Simulation summary

monoclinic AlGa3AsN3 (space group Pm) | PET-OMAD-S (machine-learned potential) | alloy formation enthalpy from the Pm parent compounds Ga3AlN4 and Ga3AlAs4 247.8 meV per atom